Computed values

Within PBEsol+SOC, FeNiAs in P-62m (spins up-up-down) is found to have a density of states within about 0.2 eV of the Fermi level of 0.789 states/eV per atom, a largest spin moment on one atom of 1.994 μB, a largest orbital moment on one atom, in size of 0.065 μB and an energy relative to the parallel start of 24.31 meV per Fe atom. CrPt6Sb in P4/mmm was studied in MACE-MPA-0 (machine-learned potential) (remark: without LO-TO splitting), where its highest zone-center phonon equals 196 cm-1. FeCoPtPd in Pmmm (on the lattice of FeCoPtNi) was studied in rMS-RPBEl, where its density of states within about 0.2 eV of the Fermi level equals 0.414 states/eV per atom, its mean Fermi velocity equals 5.503 10⁵ m/s, its spin polarisation near the Fermi level equals -19.86 % and its largest spin moment on one atom equals 3.034 μB. Within SCAN+rVV10, copper(I) cyanide in P6mm is found to have a calculated smallest direct gap of 1.481 eV. Within MEAM (force field), L12 FePt3 in Pm-3m (biaxial ε∥ = +1.6%, (001) plane) (remark: not the ground state) is found to have an energy relative to the unstrained cell of 4.673 meV/atom and a mean in-plane stress, positive in tension of 3.126 GPa. Within PET-OMAD-S (machine-learned potential), In3GaTe3Se in Cm is found to have a shear modulus (Hill average) of 18.22 GPa, a Young's modulus (Hill average) of 48.34 GPa, a Poisson's ratio (Hill average) of 0.326, a longitudinal speed of sound in a polycrystal of 3.228 km/s, a transverse speed of sound in a polycrystal of 1.639 km/s and an elastic Debye temperature of 182.7 K. Within DFT-HSE06, ZnHg2S3 in Cc is found to have an onset of strong absorption (10 per μm) of 2.661 eV, a reflectance at 589 nm of 21.92 %, a refractive index at 589 nm of 2.718, an extinction coefficient at 589 nm of 0.317, a refractive index at 193 nm of 2.619 and an extinction coefficient at 193 nm of 0.948. Within rev-vdW-DF2, HfZr2TaSe8 in P2/m (+2.4% uniaxial strain along [100]) is found to have a volume of 24.4 Å³/atom. Within CHGNet 0.3.0 (machine-learned potential), SrCuSeF in P4/nmm (biaxial ε∥ = -0.75%, (001) plane) is found to have an energy relative to the unstrained cell of 0.410 meV/atom and a mean in-plane stress, positive in tension of -0.472 GPa. Within DFT-HSE06, a sheet of TiSn3Se8 is found to have a calculated band gap of 0.57 eV. VPb2 in P6222 was studied in r2SCAN+rVV10 (remark: not the ground state), where its formation energy equals 0.41 eV/atom. Mg8SeTe7 in Pmm2 (+1.5% uniaxial strain along [010]) was studied in DFT (LDA), where its electron effective mass equals 0.16 m_e. As measured, unstrained SrO (cubic, Fm-3m) has a density of 5.1 g/cm³ (298 K). strontium oxide in P63/mmc (biaxial ε∥ = +1%, (11-20) plane) was studied in DFT-HSE06, where its lattice constant a equals 3.574 Å, its lattice constant c equals 6.269 Å, its density equals 5.002 g/cm³, its mean distance to the nearest neighbour equals 2.578 Å, its shortest distance from Sr to its first shell of neighbours equals 2.578 Å and its longest distance from Sr to its first shell of neighbours equals 2.598 Å. D03 Cu3Al (uniaxial [111] strain of +1%) was studied in DFT-PBEsol, where its density of states within about 0.2 eV of the Fermi level equals 0.267 states/eV per atom, its mean Fermi velocity equals 11.76 10⁵ m/s, its energy relative to the unstrained cell equals 0.943 meV/atom and its uniaxial stress, positive in tension equals 2.646 GPa. In experiments on unstrained CuGaTe2 (chalcopyrite, I-42d), the band gap is 1.18 eV. Within PBE0, chalcopyrite copper gallium telluride in I-42d (uniaxial ε_[100] = +3%, ε⊥ = 0) is found to have a calculated smallest direct gap of 1.760 eV. Rb2K2ZnBi2 in R-3m was studied in DFT-PBEsol, where its calculated band gap equals 0.48 eV. HfSn2PtS8 in P3m1 was studied in r2SCAN+rVV10, where its lattice constant a equals 3.620 Å, its lattice constant c equals 23.21 Å, its density equals 5.469 g/cm³, its mean distance to the nearest neighbour equals 2.515 Å, its shortest distance from Sn to its first shell of neighbours equals 2.559 Å and its longest distance from Sn to its first shell of neighbours equals 2.561 Å. Within DFT-PBEsol, CoSc2O in R-3m is found to have a formation energy of -1.53 eV/atom. HfZrCoSi2 in I-4m2 was studied in DFT-r2SCAN, where its lowest optical phonon at the zone centre (negative if imaginary) equals 72.62 cm⁻¹. Zr4Si4Te2SeS in Aem2 was studied in TASK, where its density of states within about 0.4 eV of the Fermi level equals 0.152 states/eV per atom. LaH2I in R-3m was studied in r2SCAN+D3(BJ), where its volume equals 20.7 Å³/atom. Within DFT-PBEsol, Ag5SbO4Se in P4/nmm is found to have a volume of 16.6 Å³/atom. Within DFT-r2SCAN, Hg2ZnS2Se in I4mm is found to have a formation energy of -0.20 eV/atom. ScAl3N4 in R3m (-2.25% biaxial strain in the (11-20) plane) was studied in DFT-PBEsol, where its volume equals 11.1 Å³/atom. Within DFT-HSE06, Pb4SrTe5 in R-3m (biaxial ε∥ = -0.8%, (0001) plane) is found to have a calculated smallest direct gap of 1.474 eV. Within DFT-PBEsol, CaY2O4 in Fd-3m is found to have a shear modulus (Hill average) of 48.61 GPa, a Young's modulus (Hill average) of 128.5 GPa, an elastic constant C11 of 165.9 GPa, an elastic constant C12 of 97.05 GPa and an elastic constant C44 of 61.25 GPa. Within DFT-r2SCAN, GaAlSTeSe in P1 (P1 atomic arrangement with 36% mixed pairs) is found to have an energy relative to the P1 order with 71% unlike pairs of -0.095 meV/atom. Mn2PtNi6 in C2/m was studied in LDA (VWN), where its density of states within about 0.2 eV of the Fermi level equals 1.555 states/eV per atom, its spin polarisation near the Fermi level equals -9.59 % and its largest spin moment on one atom equals 3.086 μB. Zr3NbAl2C2 in P3m1 (+2% biaxial strain in the (0001) plane) was studied in MN12-SX, where its density of states within about 0.2 eV of the Fermi level equals 0.251 states/eV per atom. Within PET-OMat-S (machine-learned potential), Pb5CdSn2S8 in Cm is found to have a formation energy of -0.51 eV/atom. Y3FeGa5 in P-62m was studied in DFT-r2SCAN, where its density of states within about 0.2 eV of the Fermi level equals 0.545 states/eV per atom, its spin polarisation near the Fermi level equals -53.89 % and its largest spin moment on one atom equals 2.495 μB. zinc-blende BeS in F-43m (+0.75% biaxial strain in the (111) plane) was studied in DFT-PBEsol, where its calculated smallest direct gap equals 5.464 eV.